Computed values

compound & theory & remark & static dielectric constant \\
\hline
amorphous lanthanum lutetium oxynitride (Lu/(La+Lu) = 0.23, N/(N+O) = 0.14) & r2SCAN meta-GGA & a learned potential made the glass & 23.0 \\
amorphous In0.08As0.27Se0.65 & r2SCAN meta-GGA & a learned potential made the glass & 13.5 \\
amorphous Y0.48Ta0.26Zr0.26O1.89 & r2SCAN meta-GGA & a learned potential made the glass & 20.8 \\
amorphous silicon aluminum boron oxynitride (Al/(Si+Al+B) = 0.31, B/(Si+Al+B) = 0.05, N/(N+O) = 0.58) & r2SCAN meta-GGA & a learned potential made the glass & 7.60 \\
amorphous silicon lanthanum oxynitride (La/(Si+La) = 0.39, N/(N+O) = 0.17) & r2SCAN meta-GGA & a learned potential made the glass & 12.8 \\
amorphous Hf0.48Al0.21Ge0.19Zr0.12O1.9 & r2SCAN meta-GGA & a learned potential made the glass & 16.0 \\
amorphous silicon lanthanum yttrium oxynitride (La/(Si+La+Y) = 0.37, Y/(Si+La+Y) = 0.06, N/(N+O) = 0.19) & r2SCAN meta-GGA & a learned potential made the glass & 13.2 \\
amorphous InGaOx (In:Ga = 72:28) & r2SCAN meta-GGA & a learned potential made the glass & 15.0 \\